Calculated properties

r²SCAN+rVV10, from the optical spectrum predicts that Pt2GaAl3 [Immm] has a free-carrier plasma frequency ωp of 6.53 eV.
r²SCAN, from the optical spectrum predicts that InMg₂Ca₂ [I4/mmm, #139] has a free-carrier plasma frequency ωp of 4.82 eV.
r²SCAN, from the optical spectrum gives fluorite-type In₂Pt a free-carrier plasma frequency ωp of 7.96 eV.
PBEsol, from the optical spectrum gives Ta2BeSi [Amm2] (wavelength: 633, thickness: 10) a free-carrier plasma frequency ωp of 3.93 eV.
r²SCAN+rVV10, from the optical spectrum predicts that jacutingaite-type Pd₂HgSe₃ has a free-carrier plasma frequency ωp of 1.97 eV.
r²SCAN+rVV10, from the optical spectrum predicts that Be2ZrN2 [P-3m1] has a free-carrier plasma frequency ωp of 4.26 eV.
r²SCAN, from the optical spectrum gives SnPtLi [F4̄3m, #216] a free-carrier plasma frequency ωp of 7.12 eV.
r²SCAN+rVV10, from the optical spectrum predicts that TaNbN2Cl2 [Pmm2] has a free-carrier plasma frequency ωp of 3.89 eV.
r²SCAN+rVV10, from the optical spectrum predicts that ZnBaGeF [P4/nmm, #129] has a free-carrier plasma frequency ωp of 3.70 eV.
r²SCAN, from the optical spectrum gives Zn₃AuMg₂ [P6₃/mmc, #194] a free-carrier plasma frequency ωp of 6.07 eV.
r²SCAN, from the optical spectrum gives VPdS₂ [P6₃/mmc, #194] a free-carrier plasma frequency ωp of 3.03 eV.
r²SCAN, from the optical spectrum gives CdRh₆As₄ [P6̄m2, #187] a free-carrier plasma frequency ωp of 2.57 eV.
r²SCAN, from the optical spectrum predicts that LiPd [R-3m] (wavelength: 633, thickness: 10) has a free-carrier plasma frequency ωp of 6.28 eV.
r²SCAN, from the optical spectrum predicts that InMg₂Li₂ [R3̄m, #166] has a free-carrier plasma frequency ωp of 5.98 eV.
r²SCAN, from the optical spectrum gives TaHg₂AgF₆ [P3̄1m, #162] a free-carrier plasma frequency ωp of 4.37 eV.
r²SCAN+rVV10, from the optical spectrum gives SnNaSe₂ [R3̄m, #166] a free-carrier plasma frequency ωp of 3.21 eV.
r²SCAN, from the optical spectrum predicts that Zr₄P₃Te [P6₃/mmc, #194] has a free-carrier plasma frequency ωp of 3.14 eV.
r²SCAN, from the optical spectrum gives PtMgLiSb [F4̄3m, #216] a free-carrier plasma frequency ωp of 2.50 eV.
PBEsol, from the optical spectrum gives CaMg2Si3 [P6/mmm] (wavelength: 250, thickness: 10) a free-carrier plasma frequency ωp of 6.44 eV.
r²SCAN, from the optical spectrum predicts that IrO2 [P-3m1] has a free-carrier plasma frequency ωp of 3.94 eV.
PBEsol, from the optical spectrum predicts that CaZnGa [P-6m2] (wavelength: 633, thickness: 10) has a free-carrier plasma frequency ωp of 5.52 eV.
r²SCAN, from the optical spectrum gives TlAuRb₂ [I4/mmm, #139] a free-carrier plasma frequency ωp of 2.55 eV.
r²SCAN+rVV10, from the optical spectrum predicts that SnPdCu₂ [F4̄3m, #216] has a free-carrier plasma frequency ωp of 8.18 eV.
PBEsol, from the optical spectrum predicts that CaGeSi [I4₁md, #109] (wavelength: 300, thickness: 10) has a free-carrier plasma frequency ωp of 4.11 eV.